Simulation summary

With r2SCAN+rVV10, we obtain for amorphous (SiO2)0.71(K2O)0.194(Na2O)0.097 (remark: a learned potential made the glass) a harmonic heat capacity (500 K) of 0.932 J/(g K) and a harmonic heat capacity (600 K) of 0.978 J/(g K).

With r2SCAN+rVV10, we obtain for amorphous C78H22 at 1.914 g/cm³ (remark: a learned potential made the glass) a harmonic heat capacity (500 K) of 1.46 J/(g K) and a harmonic heat capacity (600 K) of 1.66 J/(g K).

Calculations on amorphous Ge40Te43S17 with r2SCAN+rVV10 (remark: a learned potential made the glass) yield a harmonic heat capacity (500 K) of 0.274 J/(g K) and a harmonic heat capacity (600 K) of 0.275 J/(g K).

With r2SCAN+rVV10, we obtain for amorphous Si0.54Al0.26Y0.14B0.06O0.795N0.65 (remark: a learned potential made the glass) a harmonic heat capacity (100 K) of 0.201 J/(g K), a harmonic heat capacity (150 K) of 0.340 J/(g K), a harmonic heat capacity (200 K) of 0.462 J/(g K), a harmonic heat capacity (250 K) of 0.566 J/(g K), a harmonic heat capacity (300 K) of 0.651 J/(g K) and a harmonic heat capacity (400 K) of 0.776 J/(g K).

With r2SCAN+rVV10, we obtain for amorphous (SiO2)0.901(P2O5)0.099 (remark: a learned potential made the glass) a harmonic heat capacity (100 K) of 0.262 J/(g K), a harmonic heat capacity (150 K) of 0.409 J/(g K), a harmonic heat capacity (200 K) of 0.535 J/(g K), a harmonic heat capacity (250 K) of 0.641 J/(g K), a harmonic heat capacity (300 K) of 0.731 J/(g K) and a harmonic heat capacity (400 K) of 0.869 J/(g K).

Calculations on amorphous Sb25Ge19Se56 with r2SCAN+rVV10 (remark: a learned potential made the glass) yield a harmonic heat capacity (100 K) of 0.206 J/(g K), a harmonic heat capacity (150 K) of 0.241 J/(g K), a harmonic heat capacity (200 K) of 0.257 J/(g K), a harmonic heat capacity (250 K) of 0.265 J/(g K), a harmonic heat capacity (300 K) of 0.270 J/(g K) and a harmonic heat capacity (400 K) of 0.275 J/(g K).

Calculations on amorphous B61C21N18 at 2.033 g/cm³ with r2SCAN+rVV10 (remark: a learned potential made the glass) yield a harmonic heat capacity (100 K) of 0.185 J/(g K), a harmonic heat capacity (150 K) of 0.382 J/(g K), a harmonic heat capacity (200 K) of 0.594 J/(g K), a harmonic heat capacity (250 K) of 0.799 J/(g K), a harmonic heat capacity (300 K) of 0.984 J/(g K) and a harmonic heat capacity (400 K) of 1.28 J/(g K).

Calculations on amorphous W64N36 (at.%) with r2SCAN (remark: a learned potential made the glass) yield a harmonic heat capacity (500 K) of 0.188 J/(g K) and a harmonic heat capacity (600 K) of 0.192 J/(g K).

Calculations on amorphous (ZrO2)0.41(HfO2)0.37(GeO2)0.22 with r2SCAN+rVV10 (remark: a learned potential made the glass) yield a harmonic heat capacity (100 K) of 0.148 J/(g K), a harmonic heat capacity (150 K) of 0.226 J/(g K), a harmonic heat capacity (200 K) of 0.288 J/(g K), a harmonic heat capacity (250 K) of 0.334 J/(g K), a harmonic heat capacity (300 K) of 0.368 J/(g K) and a harmonic heat capacity (400 K) of 0.412 J/(g K).

Calculations on amorphous (B2O3)0.57(Li2O)0.35(Al2O3)0.08 with r2SCAN+rVV10 (remark: a learned potential made the glass) yield a harmonic heat capacity (500 K) of 1.39 J/(g K) and a harmonic heat capacity (600 K) of 1.49 J/(g K).

Calculations on amorphous Si88C7H5 (2.243 g/cc) with r2SCAN+rVV10 (remark: a learned potential made the glass) yield a harmonic heat capacity (500 K) of 0.867 J/(g K) and a harmonic heat capacity (600 K) of 0.893 J/(g K).

Calculations on amorphous Si39Sb19Te11Se31 (at.%) with r2SCAN+rVV10 (remark: a learned potential made the glass) yield a harmonic heat capacity (500 K) of 0.330 J/(g K) and a harmonic heat capacity (600 K) of 0.334 J/(g K).

Calculations on amorphous (SiO2)0.883(P2O5)0.084(Al2O3)0.034 with r2SCAN+rVV10 (remark: a learned potential made the glass; the cells have voids) yield a harmonic heat capacity (500 K) of 0.967 J/(g K) and a harmonic heat capacity (600 K) of 1.03 J/(g K).

Calculations on amorphous Fe39Co31B20Cr10 with r2SCAN (remark: a learned potential made the glass) yield a harmonic heat capacity (500 K) of 0.495 J/(g K) and a harmonic heat capacity (600 K) of 0.503 J/(g K).

Calculations on amorphous Zr0.42Al0.3Hf0.28O1.586N0.176 with r2SCAN+rVV10 (remark: a learned potential made the glass) yield a harmonic heat capacity (100 K) of 0.149 J/(g K), a harmonic heat capacity (150 K) of 0.236 J/(g K), a harmonic heat capacity (200 K) of 0.307 J/(g K), a harmonic heat capacity (250 K) of 0.362 J/(g K), a harmonic heat capacity (300 K) of 0.402 J/(g K) and a harmonic heat capacity (400 K) of 0.455 J/(g K).

With r2SCAN+rVV10, we obtain for amorphous (Bi2O3)0.447(ZrO2)0.374(Ta2O5)0.179 (remark: a learned potential made the glass) a harmonic heat capacity (500 K) of 0.315 J/(g K) and a harmonic heat capacity (600 K) of 0.323 J/(g K).

Calculations on amorphous Si0.55Al0.45O1.06N0.476 with r2SCAN+rVV10 (remark: a learned potential made the glass) yield a harmonic heat capacity (100 K) of 0.213 J/(g K), a harmonic heat capacity (150 K) of 0.375 J/(g K), a harmonic heat capacity (200 K) of 0.519 J/(g K), a harmonic heat capacity (250 K) of 0.641 J/(g K), a harmonic heat capacity (300 K) of 0.742 J/(g K) and a harmonic heat capacity (400 K) of 0.889 J/(g K).

Calculations on amorphous Co83Zr10Ta7 (at.%) with r2SCAN (remark: a learned potential made the glass; some cells are partly ordered) yield a harmonic heat capacity (500 K) of 0.344 J/(g K) and a harmonic heat capacity (600 K) of 0.346 J/(g K).

Calculations on amorphous Hf0.71Al0.29O1.59N0.177 with r2SCAN+rVV10 (remark: a learned potential made the glass) yield a harmonic heat capacity (100 K) of 0.120 J/(g K), a harmonic heat capacity (150 K) of 0.184 J/(g K), a harmonic heat capacity (200 K) of 0.237 J/(g K), a harmonic heat capacity (250 K) of 0.278 J/(g K), a harmonic heat capacity (300 K) of 0.309 J/(g K) and a harmonic heat capacity (400 K) of 0.349 J/(g K).

With r2SCAN+rVV10, we obtain for amorphous Ge32Se44S24 (at.%) (remark: a learned potential made the glass) a harmonic heat capacity (100 K) of 0.229 J/(g K), a harmonic heat capacity (150 K) of 0.286 J/(g K), a harmonic heat capacity (200 K) of 0.318 J/(g K), a harmonic heat capacity (250 K) of 0.337 J/(g K), a harmonic heat capacity (300 K) of 0.349 J/(g K) and a harmonic heat capacity (400 K) of 0.362 J/(g K).

With r2SCAN+rVV10, we obtain for amorphous Hf75Sr25 oxide (remark: a learned potential made the glass) a harmonic heat capacity (100 K) of 0.133 J/(g K), a harmonic heat capacity (150 K) of 0.191 J/(g K), a harmonic heat capacity (200 K) of 0.235 J/(g K), a harmonic heat capacity (250 K) of 0.267 J/(g K), a harmonic heat capacity (300 K) of 0.291 J/(g K) and a harmonic heat capacity (400 K) of 0.321 J/(g K).

Calculations on amorphous (SnO2)0.52(ZnO)0.32(WO3)0.16 with r2SCAN+rVV10 (remark: a learned potential made the glass) yield a harmonic heat capacity (100 K) of 0.171 J/(g K), a harmonic heat capacity (150 K) of 0.246 J/(g K), a harmonic heat capacity (200 K) of 0.303 J/(g K), a harmonic heat capacity (250 K) of 0.346 J/(g K), a harmonic heat capacity (300 K) of 0.379 J/(g K) and a harmonic heat capacity (400 K) of 0.421 J/(g K).

With r2SCAN, we obtain for amorphous W62Zn38 (at.%) (remark: a learned potential made the glass; some cells are partly ordered) a harmonic heat capacity (500 K) of 0.177 J/(g K) and a harmonic heat capacity (600 K) of 0.178 J/(g K).

Calculations on amorphous 50SiO2·50Na2O with r2SCAN+rVV10 (remark: a learned potential made the glass; the cells have voids) yield a harmonic heat capacity (500 K) of 1.06 J/(g K) and a harmonic heat capacity (600 K) of 1.10 J/(g K).